Task: estimate the DFT-r2SCAN result for tetragonal Ga2InSb3 [I-4m2, #119] (remark: without LO-TO splitting).
Answer: highest zone-center phonon 215 cm-1

Task: estimate the DFT-PBEsol result for cubic sodium hexafluoroantimonate (NaSbF6) [Fm-3m, #225] (-0.8% [110] uniaxial strain).
Answer: electron effective mass 0.91 m_e

Q: What does DFT (LDA) give for cubic tin disulfide (SnS2) [Fd-3m, #227]?
A: The bulk modulus is 46 GPa.
Measurements on SnS2 (berndtite, P-3m1) find a bulk modulus of 29 GPa (single crystal, isothermal, linear P-V fit to 5 GPa, static compression).

Q: What does vdW-DF-cx give for trigonal hafnium ditelluride (HfTe2) [P-3m1, #164]?
A: The volume is 29.8 Å³/atom.

Q: What does RPBE give for orthorhombic C2NiY [Amm2, #38]?
A: The density of states within about 0.2 eV of the Fermi level is 0.313 states/eV per atom and the mean Fermi velocity is 3.557 10⁵ m/s.

Q: What does GW (G0W0@PBE) give for rhombohedral bismuth sulfide (Bi2S3) [R-3m, #166] (+0.75% equibiaxial strain in (0001))?
A: The calculated smallest direct gap is 1.047 eV.
As measured, Bi2S3 (Pnma) has a smallest direct gap of 1.7 eV (electrodeposited film).

Q: What does DFT-PBEsol give for Ta [Fm-3m] (remark: doubtful: the cell is unstable against strain in DFT)?
A: The elastic constant C11 is 100.9 GPa, the elastic constant C12 is 251.7 GPa and the elastic constant C44 is 47.80 GPa.

Q: What does DFT-PBE give for NaCoO2 [Pmmn] (+2% uniaxial strain along [001], other dimensions held)?
A: The largest spin moment on one atom is 1.598 μB, the energy relative to the unstrained cell is 2.140 meV/atom and the uniaxial stress, positive in tension is 3.527 GPa.